Computed values

| crystal | space group | case | measured | theory | remark | E_vac − E_VBM [eV] |
|---|---|---|---|---|---|---|
| Cd3SeS2(100) surface | Imm2 | film thickness 8.4 Å | - | r2SCAN | - | 6.17 |
| zinc-blende HgSe | F-43m | (110) surface, 8.8 Å film | HgSe (F-43m): ionisation energy 5.8 eV (photoelectric threshold) | PBEsol | - | 5.29 |
| In3GaAlP5 | Imm2 | (010) surface, 6.0 Å film | - | PBEsol | - | 5.20 |
| NaInSeTe(100) surface | C2/m | film thickness 12.0 Å | - | PBEsol | - | 5.72 |
| alpha-quartz SiO2 | P3121 | (0001) surface, 5.5 Å film | SiO2 (amorphous): ionisation energy 9.4 eV | PBE | - | 8.42 |
| WMoS3Se | - | Sc substituting for Mo in a sheet, 25% Sc | - | SCAN | doubtful | 5.89 |
| HfSe2 | - | sheet, under -0.8% of biaxial strain in its plane | - | LDA | - | 5.70 |
| LiNbO3 (lithium niobate) | - | film with its surfaces parallel to the (10-11) planes, thickness ~9 Å, S replacing the outermost O atoms | - | HSE06@PBE | - | 7.68 |